| Compound | Functional | Bulk modulus B [GPa] |
|---|---|---|
| rhombohedral LaOF | PET-OMAD-S+D3(BJ) (machine-learned potential) | 119 |